First-principles data

Crystal  Space group  System  Theory  Result
Mg2ZnO3  P-3m1  neutral Mg-on-Zn antisite (Mg_Zn), calculated in a cell of 24 atoms  HSE06@PBE  calculated maximum bandgap in the neighbourhood of the Fermi energy 5.217 eV; calculated electronic gap between occupied and empty levels 5.217 eV
CoNiSi4  -  (11-20) surface slab, ~9 Å thick ({110} of the parent cubic lattice), outermost Co replaced by Ru  DFT-r2SCAN  near-Fermi-level density of states (DOS, window half-width ≈ 0.2 eV) 0.358 states/eV per atom